Compound, Case, Theory, Remark, Result
gaseous ethane (C2H6), "C atom (bonded to 3 H and C; one of 2 alike), isolated molecule", r²SCAN ΔSCF on r²SCAN+rVV10 geometries, -, "C 1s core ionization energy (vacuum-level reference, calibrated using one measured peak) 290.72 eV; ΔBE(C 1s) vs. gas-phase CH4 (reference C bonded to 4 H) -0.12 eV; C 1s CLS in the initial-state approximation, relative to C bonded to 4 H in an isolated CH4 molecule 0.20 eV; final-state contribution to the C 1s core-level shift relative to C bonded to 4 H in gas-phase CH4 -0.32 eV"
clean Si(100)-p(2×2) with buckled dimers, "C atom (bonded to 3 H and Si; one of 2 alike) of intact adsorbed SiMe2Cl2, coverage 0.85 per nm²", PBEsol ΔSCF on r²SCAN+rVV10 geometries, "its lab check passed, but had no case like this; at best metastable, as a reacted form is lower", "C 1s BE (vs. E_vac of the adsorbate-free surface, one-point calibration to experiment) 289.85 eV"
amorphous SiO2 with a surface Si-CH3 density of 4.1 nm⁻², "surface C atom (bonded to 3 H, and to N of the adsorbate; 2.4 Å above the adsorbate-free surface's top heavy atom) beside reacted NF3 (split into CH3F2N (with CH3 from the slab, with no bond to the surface) and F (on Si)), coverage 0.69 per nm²", PBEsol ΔSCF on r²SCAN+rVV10 geometries, "its lab check passed, but had no case like this; one small patch, and a learned potential made the glass; other products may be lower", "C 1s BE (vs. E_vac of the adsorbate-free surface, one-point calibration to experiment) 291.85 eV"
O(2×1)/Mo(110) with threefold-hollow adsorption at θ_O = 0.5, "C atom (bonded to 3 H and O; C-O 1.40 Å; one of 2 alike) of intact adsorbed Hf(OMe)4, coverage 0.89 per nm²", RPBE ΔSCF on r²SCAN+rVV10 geometries, "its lab check passed, but had no case like this; the hole is probably overscreened in this small cell", binding energy Eb of the carbon 1s level with respect to the Fermi energy after calibration to one experimental line 286.54 eV
bare Co(0001) surface, "C atom (bonded to H and 2 C; one of 3 alike) of intact adsorbed benzene, coverage 1.19 per nm²", r²SCAN ΔSCF on r²SCAN+rVV10 geometries, "its lab check passed, but had no case like this", binding energy Eb of the carbon 1s level with respect to the Fermi energy after calibration to one experimental line 284.65 eV
bare Ru(0001), "C atom (in C14H16Ru; bonded to 3 C and Ru; one of 2 alike) of reacted Ru(EtCp)2 (split into C14H16Ru (on Ru) and 2 × H (on Ru)), coverage 0.99 per nm²", RPBE ΔSCF on r²SCAN+rVV10 geometries, "its lab check passed, but had no case like this; other products may be lower; the hole is probably overscreened in this small cell", binding energy Eb of the carbon 1s level with respect to the Fermi energy after calibration to one experimental line 285.05 eV
bare Al(111) surface, "C atom (in C2H6Si; bonded to 3 H and Si; one of 2 alike) of the adsorbed product of the step SiMe3* → SiMe2* + Me* (earlier: SiMe3(NMe2) dissociates at its bond to NMe2), coverage 0.91 per nm²", RPBE ΔSCF on r²SCAN+rVV10 geometries, "its lab check passed, but had no case like this; the product may have lower forms", binding energy Eb of the carbon 1s level with respect to the Fermi energy after calibration to one experimental line 283.89 eV
gaseous triisobutylaluminium (Al(iBu)3), "C atom (bonded to H and 3 C; one of 3 alike), isolated molecule", HSE06 ΔSCF on r²SCAN+rVV10 geometries, "its lab check passed, but lacked some of these elements", "C 1s core ionization energy (vacuum-level reference, calibrated using one measured peak) 290.40 eV; ΔBE(C 1s) vs. gas-phase CH4 (reference C bonded to 4 H) -0.44 eV"
hydroxyl-covered (0001) face of alpha-Al2O3 bearing 15.3 bridged OH groups per square nanometre, "C atom (bonded to 2 H, C and Ga; one of 3 alike) of intact adsorbed GaEt3, coverage 0.73 per nm²", PBEsol ΔSCF on r²SCAN+rVV10 geometries, "its lab check passed, but had no case like this", "C 1s BE (vs. E_vac of the adsorbate-free surface, one-point calibration to experiment) 288.03 eV"
bare RuAl(110), "C atom (in C14H17Ru; bonded to 2 C and Ru, and to Ru of the surface) of reacted Ru(EtCp)2 (split into C14H17Ru (on Al and Ru) and H (on Ru)), coverage 1.00 per nm²", r²SCAN ΔSCF on r²SCAN+rVV10 geometries, "its lab check passed, but had no case like this; other products may be lower", binding energy Eb of the carbon 1s level with respect to the Fermi energy after calibration to one experimental line 284.35 eV
"bare CoSi2(111), ending in a Si-Co-Si trilayer", "C atom (bonded to 2 C and N) of intact adsorbed aniline, coverage 0.91 per nm²", RPBE ΔSCF on r²SCAN+rVV10 geometries, "its lab check passed, but had no case like this", binding energy Eb of the carbon 1s level with respect to the Fermi energy after calibration to one experimental line 285.69 eV
non-crystalline HfO2 carrying 6.7 OH per nm² of surface, "C atom (bonded to 3 H and C) of intact adsorbed EtCOOH, coverage 0.84 per nm²", PBEsol ΔSCF on r²SCAN+rVV10 geometries, "its lab check passed, but had no case like this; one small patch, and a learned potential made the glass", "C 1s BE (vs. E_vac of the adsorbate-free surface, one-point calibration to experiment) 290.10 eV"
"TiN(111), with a full layer of O in the places of the next N, and H on one O in three", "C atom (in C7H18NSi, which has no bond to the surface; bonded to 2 H and 2 C; one of 2 alike) of reacted trimethyl(pyrrolidino)silane (turned into C7H18NSi (with H from the slab, with no bond to the surface)), coverage 1.08 per nm²", RPBE ΔSCF on r²SCAN+rVV10 geometries, "its lab check passed, but had no case like this; an idealized termination; other products may be lower; the hole is probably overscreened in this small cell; a charge-transfer final state, so the main line may lie higher", binding energy Eb of the carbon 1s level with respect to the Fermi energy after calibration to one experimental line 286.46 eV
bare W(110), "C atom (bonded to 2 C and N, and to W of the surface) of intact adsorbed aniline, coverage 0.88 per nm²", PBEsol ΔSCF on r²SCAN+rVV10 geometries, "its lab check passed, but had no case like this", binding energy Eb of the carbon 1s level with respect to the Fermi energy after calibration to one experimental line 285.92 eV
Si0.5Ge0.5(100)(2×1) surface with one hydrogen atom bonded to each end of every dimer, "C atom (in C3H7O2; bonded to 3 H and C) of reacted EtCOOH (turned into C3H7O2 (with H from the slab, on Si)), coverage 0.82 per nm²", HSE06 ΔSCF on r²SCAN+rVV10 geometries, one random arrangement of the alloy; other products may be lower, "C 1s BE (vs. E_vac of the adsorbate-free surface, one-point calibration to experiment) 289.79 eV"
bare Cu(111) surface, "C atom (in C3H11AlN; bonded to 3 H and N; one of 3 alike) of reacted AlH3(NMe3) (split into C3H11AlN (on Cu) and H (on Cu)), coverage 1.14 per nm²", RPBE ΔSCF on r²SCAN+rVV10 geometries, "its lab check passed, but had no case like this; other products may be lower; the hole is probably overscreened in this small cell", binding energy Eb of the carbon 1s level with respect to the Fermi energy after calibration to one experimental line 286.94 eV